First-principles data

Within HSE06, Mg$_{2}$Hg$_{4}$Se$_{5}$S [Cm, #8] is found to have a min. optical phonon freq. at Γ (imag. as negative) of 26.52 1/cm.